First-principles data

According to r2SCAN+U with independent particles and r2SCAN+U's gap, MnTiVO$_4$ in No. 91 has an electronic permittivity by independent particles of 7.16, an absorption coefficient at 589 nm of 1.24 per μm and a limiting solar efficiency of a film 30 nm thick of 13.3 %.

According to r2SCAN+U with independent particles and r2SCAN+U's gap, pseudobrookite-type Ti$_3$O$_5$ has an electronic permittivity by independent particles of 8.85, an absorption coefficient at 589 nm of 13.07 per μm and a limiting solar efficiency of a film 30 nm thick of 10.3 %.